{"formula": "TiCuBi", "sg": "P4/nmm", "xc": "DFT (r2SCAN)", "volume [Å³/atom]": 19}
{"formula": "Tl₂TiO₅", "sg": "Pnma", "xc": "r2SCAN+rVV10", "shear modulus [GPa]": 43, "Young's modulus [GPa]": 116}
{"formula": "GeSi3", "sg": "P-3m1", "xc": "r2SCAN+rVV10", "bulk modulus [GPa]": 92}
{"formula": "PdBi2", "sg": "I4/mmm", "experimental value": "density 11.87 g/cm³ (β, X-ray density)", "xc": "r2SCAN+rVV10", "density [g/cm³]": 11.79, "cohesive energy [eV/atom]": 3.35, "states at Fermi level [per eV per atom]": 0.417}
{"formula": "Pt₂CuAl", "sg": "P4/mmm", "case": "(1 1 1) slab", "xc": "DFT (r2SCAN)", "remark": "on (111), C next to Pt, O to Al and Cu", "barrier to splitting gaseous CO2 in r2SCAN [eV]": 0.54, "barrier to splitting adsorbed CO2 in r2SCAN [eV]": 0.83, "transition-state energy for splitting CO2 in r2SCAN [eV]": 0.54}
{"formula": "Sc₆Hf₂N₇", "sg": "P4₃32", "xc": "DFT (r2SCAN)", "shear modulus [GPa]": 153, "Young's modulus [GPa]": 365}
{"formula": "Ra₂ZrTaO₆", "sg": "P6₃/mmc", "xc": "DFT (r2SCAN)", "shear modulus [GPa]": 83, "Young's modulus [GPa]": 210}
{"formula": "ordered LiTe₀.₅S₁.₅", "sg": "P2₁/c", "xc": "DFT (r2SCAN)", "net moment [μB/atom]": 0.0}
{"formula": "K₃Sc₃PoSe₅", "sg": "Cm", "xc": "hybrid DFT (HSE06)", "calculated least direct gap [eV]": 2.71, "calculated band gap with spin-orbit coupling [eV]": 1.67}
{"formula": "MgBeSe₂", "sg": "I4̄2d", "case": "(1 0 2) slab", "xc": "r2SCAN+rVV10", "surface energy [J/m2]": 0.6}
{"formula": "AgZnF₄", "sg": "P2₁/c", "xc": "DFT (r2SCAN)", "largest atomic moment [μB]": 0.51, "magnetisation [T]": 0.00, "lead of parallel spins over the best other order [meV per magnetic atom]": -33}
{"formula": "IrBiSb", "sg": "P21/c", "xc": "DFT (r2SCAN)", "volume [Å³/atom]": 24}
{"formula": "TaMoSi2N5", "sg": "R3m", "case": "(0001) surface", "xc": "DFT (r2SCAN)", "surface energy [J/m2]": 0.1}
{"formula": "Tl₂SrO₄", "sg": "Pnma", "xc": "DFT (r2SCAN)", "density [g/cm³]": 9.15, "energy above competing phases [meV/atom]": -32, "cohesive energy [eV/atom]": 3.96}
{"formula": "Y2Zr6P9", "sg": "P-31m", "xc": "DFT (r2SCAN)", "calculated band gap [eV]": 0.0}
{"formula": "Ba₈Nb₇O₂₄", "sg": "P3m1", "xc": "DFT (r2SCAN)", "volume [Å³/atom]": 14}